r²SCAN and HSE06 gives Dy₃NiGaS₇ (P6₃) (remark: signs depend on the cell's orientation) a piezoelectric modulus d14 of 0.3 pC/N, a piezoelectric modulus d15 of 3.6 pC/N, a piezoelectric modulus d31 of 3.4 pC/N and a piezoelectric modulus d33 of -10.6 pC/N.
r²SCAN+U and HSE06 predicts that MnAlW₂O₈ (Pc) (remark: signs depend on the cell's orientation) has a piezoelectric modulus d11 of -0.4 pC/N, a piezoelectric modulus d12 of -1.1 pC/N, a piezoelectric modulus d13 of 1.1 pC/N, a piezoelectric modulus d15 of 4.7 pC/N, a piezoelectric modulus d24 of 1.9 pC/N and a piezoelectric modulus d26 of -1.1 pC/N.
r2SCAN predicts that cobalt sulfoantimonide (CoSbS) (P2₁3) (remark: signs depend on the cell's orientation) has a piezoelectric modulus d14 of -1.2 pC/N.
r2SCAN gives SrCaSn₂O₆ (Pmn2₁) (remark: signs depend on the cell's orientation) a piezoelectric modulus d15 of -3.1 pC/N, a piezoelectric modulus d24 of -0.6 pC/N, a piezoelectric modulus d31 of 1.0 pC/N, a piezoelectric modulus d32 of 0.2 pC/N and a piezoelectric modulus d33 of -1.6 pC/N.
r2SCAN gives SrAsO₃ (P1) (remark: signs depend on the cell's orientation) a piezoelectric modulus d21 of -8.0 pC/N, a piezoelectric modulus d22 of 15.3 pC/N, a piezoelectric modulus d23 of -5.0 pC/N, a piezoelectric modulus d24 of 0.7 pC/N, a piezoelectric modulus d25 of 4.8 pC/N and a piezoelectric modulus d26 of -4.5 pC/N.
r2SCAN gives Cd(OH)2 (Cm) (remark: signs depend on the cell's orientation) a piezoelectric modulus d31 of 15.1 pC/N, a piezoelectric modulus d32 of -4.1 pC/N, a piezoelectric modulus d33 of -15.1 pC/N and a piezoelectric modulus d35 of -19.8 pC/N.
r²SCAN+U+rVV10 and HSE06 predicts that W₂OF₈ (P1) (remark: signs depend on the cell's orientation) has a piezoelectric modulus d31 of 3.4 pC/N, a piezoelectric modulus d32 of -4.9 pC/N, a piezoelectric modulus d33 of 0.4 pC/N, a piezoelectric modulus d34 of -3.7 pC/N, a piezoelectric modulus d35 of 0.9 pC/N and a piezoelectric modulus d36 of 8.7 pC/N.
r2SCAN predicts that Mg₂ZnAs₂ (P3m1) (remark: signs depend on the cell's orientation) has a piezoelectric modulus d15 of -34.0 pC/N, a piezoelectric modulus d22 of 4.2 pC/N, a piezoelectric modulus d31 of 6.4 pC/N and a piezoelectric modulus d33 of -19.8 pC/N.
r²SCAN+U and HSE06 predicts that Sr₂YCu₂CoO₇ (Ima2) (remark: signs depend on the cell's orientation) has a piezoelectric modulus d15 of 4.1 pC/N, a piezoelectric modulus d24 of 1.1 pC/N, a piezoelectric modulus d31 of 2.3 pC/N, a piezoelectric modulus d32 of 0.0 pC/N and a piezoelectric modulus d33 of -2.4 pC/N.
r²SCAN+U and HSE06 predicts that Gd5V2O12 (C2) (remark: signs depend on the cell's orientation) has a piezoelectric modulus d14 of 0.9 pC/N, a piezoelectric modulus d16 of -1.1 pC/N, a piezoelectric modulus d21 of -1.4 pC/N, a piezoelectric modulus d22 of 4.9 pC/N, a piezoelectric modulus d23 of 0.7 pC/N and a piezoelectric modulus d25 of -1.5 pC/N.
r2SCAN predicts that monoclinic Cu2SiS3 (Cc) (remark: signs depend on the cell's orientation) has a piezoelectric modulus d31 of -0.4 pC/N, a piezoelectric modulus d32 of 0.4 pC/N, a piezoelectric modulus d33 of -0.8 pC/N and a piezoelectric modulus d35 of -0.8 pC/N.
r2SCAN gives AgZnVO₄ (I-4) (remark: signs depend on the cell's orientation) a piezoelectric modulus d14 of -8.4 pC/N, a piezoelectric modulus d15 of 1.4 pC/N, a piezoelectric modulus d31 of 2.9 pC/N and a piezoelectric modulus d36 of -24.2 pC/N.